DFT results

r²SCAN+rVV10 gives one NO molecule in low-density non-crystalline SiO2 (at one cell's bottleneck, in a ring of 9 Si and 9 O atoms, centred 2.59 Å from the nearest atom of the undisturbed glass, closest contact O to O 2.72 Å) (remark: the glass is a bond-switching model; the search can miss sites where the gas takes an electron or reacts) a diffusion jump length λ of 3.3 Å, a greatest start-to-end displacement of an atom of the glass matrix in the activated hop of 0.0 Å, an energy barrier for that single jump from its higher-energy side at coarser settings of 0.13 eV and a diffusion barrier of that individual hop from its more stable site, with coarser settings of 0.13 eV. r²SCAN+rVV10 gives one HCl molecule in a-SiC:H with 42 at.% H (modeled as Si40C44H60) (at one cell's bottleneck, in a ring of 9 Si and 9 C atoms, centred 1.63 Å from the nearest atom of the undisturbed glass, closest contact H to H 1.46 Å) (remark: the glass is a bond-switching model; for the intact gas, which may also react with the glass) a diffusion jump length λ of 6.4 Å, a greatest start-to-end displacement of an atom of the glass matrix in the activated hop of 1.1 Å, an energy barrier for that single jump from its higher-energy side at coarser settings of 1.46 eV and a diffusion barrier of that individual hop from its more stable site, with coarser settings of 2.69 eV. r²SCAN+rVV10 predicts that one NH3 molecule in GeO2 in non-crystalline form (at one cell's bottleneck, in a ring of 7 Ge and 7 O atoms, centred 1.79 Å from the nearest atom of the undisturbed glass, closest contact H to O 1.69 Å) (remark: a learned potential made the glass; a lower path may be missing) has a diffusion jump length λ of 4.3 Å, a greatest start-to-end displacement of an atom of the glass matrix in the activated hop of 1.2 Å, an energy barrier for that single jump from its higher-energy side at coarser settings of 1.04 eV and a diffusion barrier of that individual hop from its more stable site, with coarser settings of 1.23 eV. r²SCAN+rVV10 predicts that one Ar atom in amorphous CaMgSi2O6 (at one cell's bottleneck, in a ring of 2 Ca, 3 Si and 5 O atoms, centred 1.09 Å from the nearest atom of the undisturbed glass, closest contact Ar to O 2.67 Å) (remark: a learned potential made the glass; bonds of the glass change; a lower path may be missing) has a diffusion jump length λ of 3.3 Å, a greatest start-to-end displacement of an atom of the glass matrix in the activated hop of 1.8 Å, an energy barrier for that single jump from its higher-energy side at coarser settings of 0.88 eV and a diffusion barrier of that individual hop from its more stable site, with coarser settings of 1.19 eV. r²SCAN+rVV10 gives one triplet O2 molecule in amorphous Ga2O3 (at one cell's bottleneck, in a ring of 5 Ga and 5 O atoms, centred 1.44 Å from the nearest atom of the undisturbed glass, closest contact O to Ga 2.17 Å) (remark: a learned potential made the glass; bonds of the glass change; the search can miss sites where the gas takes an electron or reacts; the gas is partly an ion, which semilocal DFT favours) a diffusion jump length λ of 3.1 Å, a greatest start-to-end displacement of an atom of the glass matrix in the activated hop of 1.1 Å, an energy barrier for that single jump from its higher-energy side at coarser settings of 0.22 eV and a diffusion barrier of that individual hop from its more stable site, with coarser settings of 1.47 eV. r²SCAN+rVV10 predicts that one H2O molecule in Y2Si2O7 in non-crystalline form (at one cell's bottleneck, in a ring of 4 Y, 3 Si and 7 O atoms, centred 1.3 Å from the nearest atom of the undisturbed glass, closest contact H to O 1.39 Å) (remark: a learned potential made the glass; bonds of the glass change; for the intact gas, which may also react with the glass; one of the path's saddles is unconfirmed, so the barrier may be too low; a lower path may be missing; the top is approximate, as no saddle converged) has a diffusion jump length λ of 1.9 Å, a greatest start-to-end displacement of an atom of the glass matrix in the activated hop of 1.0 Å, an energy barrier for that single jump from its higher-energy side at coarser settings of 0.07 eV and a diffusion barrier of that individual hop from its more stable site, with coarser settings of 0.35 eV. r²SCAN+rVV10 gives one Kr atom in amorphous MgAl2O4 (at one cell's bottleneck, centred 0.8 Å from the nearest atom of the undisturbed glass, closest contact Kr to Al 2.43 Å) (remark: a learned potential made the glass; bonds of the glass change; a lower path may be missing) a diffusion jump length λ of 0.8 Å, a greatest start-to-end displacement of an atom of the glass matrix in the activated hop of 1.5 Å, an energy barrier for that single jump from its higher-energy side at coarser settings of 0.20 eV and a diffusion barrier of that individual hop from its more stable site, with coarser settings of 0.32 eV.